Calculated properties

[r²SCAN+rVV10 on rescaled rev-vdW-DF2 geometries] interstitial nitrogen just below the silicon-terminated (021) surface of ZrSi2, axes c < a < b, the most weakly bound atom of an adsorbed layer of 9.8 N atoms/nm² (6 per cell), with the others left on the surface, most stable site up to 2.58 Å deep (remark: the same calculation in rev-vdW-DF2 missed its lab check on pure metals; the layer reconstructs the surface, and other reconstructions may be lower; metastable, as a structure with one of the layer's atoms under the surface lies lower): relative energy vs. surface N = 0.19 eV
[RPBE on rescaled rev-vdW-DF2 geometries] interstitial nitrogen just below the silicon-terminated (10-12) surface of TaSi2, N adlayer at 4.9 at./nm² (5 at./cell), most weakly held atom buried at its energetically preferred site 2.15–4.3 Å down, rest of the layer still on the surface (remark: the same calculation in rev-vdW-DF2 missed its lab check on pure metals): relative energy vs. surface N = 1.88 eV